DFT results

SrCaAu2Sb2 (Cm) | SOGGA11 (remark: doubtful: the cell and its end members may not have kept one structure) | formation energy referenced to the P-6m2 phases of SrAuSb and CaAuSb: 6.266 meV atom⁻¹
SrCa3Au4Sb4 (Fmm2) | r2SCAN (remark: doubtful: the cell and its end members may not have kept one structure) | formation energy referenced to the P-6m2 phases of SrAuSb and CaAuSb: 5.282 meV atom⁻¹